At the r2SCAN meta-GGA level, an O atom (bonded to 1 In and 2 Ga; 3.50 Å from the defect) at an O vacancy holding one H (charge -1; as H on metal; the missing O was bonded to 2 In and 1 Ga; nearest metals Ga at 1.8 Å, In at 2.2 Å, In at 2.2 Å, Ga at 3.4 Å and In at 3.5 Å) in amorphous In-Ga-Zn oxide (In:Ga:Zn = 2:3:1) (remark: such values missed their lab check; a learned potential made the glass; it may ionize in a larger cell; metals trap two of the electrons, and in HSE06 such forms are almost never as stable as charge +1; includes a lasting rearrangement of the glass) shows an electric quadrupole coupling constant C_Q of the O-17 nucleus of 5.74 MHz and a quadrupolar asymmetry of 0.23.

At the HSE06 on r²SCAN geometries level, an O atom (bonded to 2 In, 1 Ga and 1 Zn at 1.98 to 2.30 Å) in low-density a-InGaZnO4 (ρ = 5.53 g/cm³) (defect-free, quenched sample 7) (remark: such values missed their lab check; a learned potential made the glass) shows an electric quadrupole coupling constant C_Q of the O-17 nucleus of 3.27 MHz.

At the r2SCAN meta-GGA level, an O atom (bonded to 1 In, 1 Ga and 2 Zn; to 2 Ga and 1 Zn without the defect; 3.49 Å from the defect) at an O vacancy holding one H (charge -1; as H on metal; the missing O was bonded to 1 In, 1 Ga and 1 Zn; nearest metals Zn at 1.8 Å, In at 2.3 Å, Ga at 2.8 Å, Zn at 3.2 Å and Ga at 3.5 Å) in In-Ga-Zn oxide (amorphous, 1:3:2 metal atomic ratio) (remark: such values missed their lab check; a learned potential made the glass; metals trap two of the electrons, and in HSE06 such forms are almost never as stable as charge +1; includes a lasting rearrangement of the glass; the sign means little, as η is near 1) shows an electric quadrupole coupling constant C_Q of the O-17 nucleus of 3.22 MHz and a quadrupolar asymmetry of 0.95.

According to LAK on r²SCAN geometries, an O atom (bonded to 3 In and 1 Ga; 3.25 Å from the defect) at interstitial H (charge +1; as a hydroxyl; nearest metals Ga at 2.4 Å, In at 2.7 Å, In at 2.8 Å, Ga at 3.1 Å and Ga at 3.3 Å) in amorphous indium-gallium oxide (1:1 In:Ga) (remark: such values missed their lab check; a learned potential made the glass) has an electric quadrupole coupling constant C_Q of the O-17 nucleus of 3.21 MHz.

According to HSE06 on r²SCAN geometries, an O atom (bonded to 3 In and 1 Zn; 2.46 Å from the defect) at an O vacancy (charge +2; the missing O was bonded to 4 In; nearest metals In at 2.2 Å, In at 2.4 Å, In at 2.4 Å, In at 2.4 Å and Zn at 3.6 Å) in amorphous In-Ga-Zn oxide (In:Ga:Zn = 5:1:3) (remark: such values missed their lab check; a learned potential made the glass; the sign means little, as η is near 1) has an electric quadrupole coupling constant C_Q of the O-17 nucleus of 2.96 MHz.

At the LAK on r²SCAN geometries level, an O atom (bonded to 3 In and 1 Ga; 3.00 Å from the defect) at interstitial H (charge -1; as a hydroxyl; nearest metals In at 2.4 Å, In at 2.5 Å, In at 2.9 Å, Ga at 2.9 Å and Ga at 3.3 Å) in In-Ga-Zn oxide (amorphous, 3:1:1 metal atomic ratio) (remark: such values missed their lab check; a learned potential made the glass; metals trap two of the electrons, and in HSE06 such forms are almost never as stable as charge +1) shows an electric quadrupole coupling constant C_Q of the O-17 nucleus of -2.10 MHz.

At the LAK on r²SCAN geometries level, an O atom (bonded to 2 Ga; to 3 Ga without the defect; 3.30 Å from the defect) at interstitial H (charge -1; as a hydroxyl; nearest metals Ga at 2.2 Å, Ga at 2.7 Å, Ga at 3.0 Å, Ga at 3.2 Å and Ga at 3.3 Å) in amorphous Ga2O3 (remark: such values missed their lab check; a learned potential made the glass; metals trap two of the electrons, and in HSE06 such forms are almost never as stable as charge +1; includes a lasting rearrangement of the glass) shows an electric quadrupole coupling constant C_Q of the O-17 nucleus of 6.10 MHz.

At the LAK on r²SCAN geometries level, an O atom (bonded to 3 In and 1 Zn at 2.00 to 2.32 Å) in In-Ga-Zn oxide (amorphous, 4:2:3 metal atomic ratio) (defect-free, quenched sample 5) (remark: such values missed their lab check; a learned potential made the glass) shows an electric quadrupole coupling constant C_Q of the O-17 nucleus of 2.94 MHz.

According to r2SCAN meta-GGA, an O atom (bonded to 1 In and 3 Zn; 3.82 Å from the defect) at interstitial H (charge +1; as a hydroxyl; nearest metals Zn at 2.5 Å, Zn at 2.6 Å, In at 2.6 Å, In at 2.6 Å and Zn at 2.8 Å) in amorphous In-Zn oxide (In:Zn = 1:2) (remark: such values missed their lab check; a learned potential made the glass) has an electric quadrupole coupling constant C_Q of the O-17 nucleus of 2.01 MHz and a quadrupolar asymmetry of 0.31.

According to LAK on r²SCAN geometries, an O atom (bonded to 2 Ga and 2 Zn; 3.01 Å from the defect) at an O vacancy holding one H (charge +1; as H on metal; the missing O was bonded to 2 Ga and 2 Zn; nearest metals Zn at 1.8 Å, Zn at 2.0 Å, Ga at 2.5 Å, Zn at 3.0 Å and Ga at 3.0 Å) in amorphous gallium-zinc oxide (1:1 Ga:Zn) (remark: such values missed their lab check; a learned potential made the glass) has an electric quadrupole coupling constant C_Q of the O-17 nucleus of 2.70 MHz.

According to r²SCAN with semicore states, an O atom (bonded to 1 In and 2 Ga at 1.83 to 2.11 Å) in In-Ga-Zn oxide (amorphous, 1:4:1 metal atomic ratio) (defect-free, quenched sample 2) (remark: such values missed their lab check; a learned potential made the glass) has an electric quadrupole coupling constant C_Q of the O-17 nucleus of -4.52 MHz.

According to r2SCAN meta-GGA, an O atom (bonded to 2 In and 1 Ga at 1.82 to 2.11 Å) in In-Ga-Zn oxide (amorphous, 2:2:1 metal atomic ratio) (defect-free, quenched sample 3) (remark: such values missed their lab check; a learned potential made the glass) has an electric quadrupole coupling constant C_Q of the O-17 nucleus of 5.09 MHz and a quadrupolar asymmetry of 0.27.